Calculations on a step running parallel to [011] on Al-terminated (100) terraces of cubic intermetallic RuAl (space group Pm-3m) (unreconstructed, one layer high, from the vicinal (2 -1 1) surface with terraces 4.2 Å wide, third lowest-energy edge termination in PBEsol at midway chemical potentials, whose least coordinated atom is Ru with 8 neighbours, with 1 fewer Al atom per period than the crystal and its terraces would have, for the Ru atom with 8 neighbours within 3.09 Å) with DFT-PBEsol yield a z − z_bulk (z along the outward normal of the vicinal surface) of -0.13 angstrom, a mean bond strain with respect to the bulk crystal of -2.1 % and a centroid of the occupied d-projected DOS with respect to E_F of -1.72 eV.

Calculations on the loosely packed step along the [11-2] direction on the (111) facet of cobalt silicide (CoSi2) (fluorite structure, unreconstructed, terrace ending in a whole Si-Co-Si layer, one layer high, from the vicinal (375) surface with terraces 9.4 Å wide, second lowest-energy edge termination in PBEsol at midway chemical potentials, whose least coordinated atom is Si with 5 neighbours, stoichiometric, mean over the Si atoms with 7 neighbours within 2.76 Å) with DFT-PBEsol yield a z − z_bulk (z along the outward normal of the vicinal surface) of -0.03 angstrom and a mean bond strain with respect to the bulk crystal of -1.0 %.